1. Al5AsN3P (C2221): hybrid DFT (HSE06) computed energy gap 0.9 eV
2. Au7Cu2 (P-31m): hybrid DFT (HSE06) computed energy gap 0.0 eV
3. corundum-type titanium(III) oxide: DFT (PBEsol) computed energy gap 0.0 eV; vs measured: band gap = 0.1 eV (α, approximate value)
4. BaCaGeS4 (P21/m): LAK computed energy gap 3.1 eV
5. BeCd6S7 (R3): DFT (r2SCAN) computed energy gap 1.9 eV
6. FeMn5 (Cm): HSEsol computed energy gap 0.0 eV
7. ReSn4Ta3W4 (Amm2), fixed W4ReMo3Sn4 cell: DFT (PBEsol) computed energy gap 0.0 eV
8. As2NbSn2Ti (P4mm), +1.5% biaxial strain parallel to (001): LAK computed energy gap 0.0 eV
9. Be2Se4Sn3Te (R3m), fixed Cd3Be2Se4Te cell: HISS computed energy gap 0.0 eV
10. indium(III) oxide (Cmc21), +3% biaxial strain parallel to (001): GW (G0W0@HSE06) computed energy gap 3.3 eV; vs measured: unstrained In2O3 (bixbyite): band gap = 2.9 eV (direct, dipole-forbidden)
11. alpha-cristobalite silica: DFT (PBEsol) computed energy gap 5.6 eV; vs measured: SiO2 (phase not stated): band gap = 9.0 eV (indirect)
12. Co5In2Ni (R3m), +1% biaxial strain parallel to (10-10): DFT (PBEsol) computed energy gap 0.0 eV
13. C49 zirconium disilicide, +2% biaxial strain parallel to (010): MVS computed energy gap 0.0 eV; vs measured: unstrained ZrSi2 (Cmcm): band gap = 0 eV (metallic, no gap)
14. C5Si2Ta2Ti (P3m1): DFT (LDA) computed energy gap 0.0 eV
15. C6Ge3Si (R3m): hybrid DFT (HSE06) computed energy gap 0.0 eV
16. TaNbS4 (P-3m1): HSE06+D3(BJ) computed energy gap 0.0 eV
17. FHOSr (P63mc), shear strain of +4.5% between the [1-100] and [11-20] directions: MVS computed energy gap 5.6 eV
18. AsGa5P2Sb2 (I-4m2): hybrid DFT (HSE06) computed energy gap 1.0 eV
19. Au8Mo (I4/mmm), fixed MoIr8 cell: hybrid DFT (HSE06) computed energy gap 0.0 eV
20. Pd4Si4Ti3 (Immm): HSE12 computed energy gap 0.0 eV
21. N2SrZr (I-42d), pressurized to 6 GPa: DFT (LDA) computed energy gap 2.1 eV
22. PdPt4 (C2/m), ε = +1% along [010], all other strain components zero: DFT (PBEsol) computed energy gap 0.0 eV
23. Y3Ru2Au (P4/mmm): SG4 computed energy gap 0.0 eV
24. GeS2 (P42/nmc), at 2 GPa: PBEsol+D3(BJ) computed energy gap 1.0 eV; vs measured: GeS2 (amorphous) at ambient pressure: optical gap = 3.15 eV